{"formula": "atomic H adsorbed on amorphous Si3N4 with 4.3 F and 4.3 NH per nm²", "case": "coverage 0.86 per nm²", "xc": "r2SCAN+rVV10", "remark": "one small patch, and a learned potential made the glass; the surface is metastable, as it has a lower form", "shortest bond length between an H atom of the adsorbate and an N atom of the surface [Å]": 1.02}